Computed values

## tetragonal Mn2NiGaC [P4/mmm, tetragonal]
DFT-r2SCAN results
largest site-resolved magnetic moment: 2.91 Bohr magnetons
net magnetization: 0.00 T
modulus of the electron spin polarization P(EF): 0.0 %
energy advantage of parallel spin alignment over the best alternative arrangement: -46 meV per magnetic atom

## BiReO4 [Cmcm]
r2SCAN+rVV10 results
modulus of rigidity: 70 GPa
Young's modulus of elasticity: 181 GPa